We ran HSE06 hybrid DFT on the (11-20) surface of MgZnS2 in P3m1 (3.9 Å film) and found that its nearest-neighbor distance averaged over all atoms is 2.287 Å, its z$_{max}$ − z$_{min}$ of the slab's atomic positions is 2.295 Å and its shortest nearest-neighbor distance is 2.265 Å. We ran r2SCAN meta-GGA on Sb substituting for Cd in Mg2CdZnS4 in I-42m (1 in 5) and found that its substitution energy is 3.26 eV. We ran r2SCAN meta-GGA on a thin film exposing the (010) face of Mo$_{4}$Nb (~9 Å slab cut parallel to the {110} planes of the cubic parent structure) and found that its work function Φ is 4.58 eV. We ran r2SCAN meta-GGA on a neutral cobalt-on-scandium antisite defect in orthorhombic Co$_{2}$NbSb$_{2}$Sc in Pmn2$_{1}$, #31 (supercell size: 24 atoms) and found that its total spin magnetic moment of the cell is 4 Bohr magnetons and its highest spin moment of any atom is 2.273 Bohr magnetons. When Ba2TaS2Se2 in I4/mmm is calculated with r2SCAN+rVV10, the V/N is 26.9 Å³ per atom. We ran r2SCAN+SOC on monoclinic C$_{7}$GeSi$_{7}$W in Cm, #8 (middle pair) (remark: doubtful: it includes the strain energy of another functional's geometry) and found that its E$_{int}$ of the pair (< 0 for attraction) is -1.307 eV. We ran HSEsol on the (110) surface of tetragonal MoNb$_{3}$W$_{4}$ in P4mm, #99 (9.0 Å thick film) (remark: doubtful: it includes the strain energy of another functional's geometry) and found that its surface energy σ is 3.31 J m⁻². We ran DFT (PBEsol) on La3Ga4 in Immm and found that its bulk modulus is 57 GPa. We ran r2SCAN meta-GGA on a neutral Hf vacancy (site 6 of 6) in Hf6Ta2C5N3 in Pm (32-atom cell, from the pure elements) and found that its E$_{form}$ is 6.05 eV. When a neutral hydrogen interstitial in monoclinic ClFeO$_{2}$Sr in C2/m, #12 (30-atom supercell, referenced to the pure elements) is calculated with DFT (PBEsol) (remark: not the ground state), the E$_{form}$ is -0.08 eV. We ran r2SCAN+rVV10 on a neutral vacant strontium site (site 1 of 3) in orthorhombic CaFe$_{4}$O$_{12}$Sr$_{3}$ in Amm2, #38 (40-atom supercell, referenced to the pure elements) (remark: doubtful: it includes the strain energy of another functional's geometry) and found that its E$_{form}$ is 9.19 eV. We ran PET-OMat-S (machine-learned potential) on the (100) surface of tetragonal MgS (magnesium sulfide) in P4$_{2}$/mnm, #136 (10.2 Å thick film) and found that its surface energy σ is 0.40 J m⁻².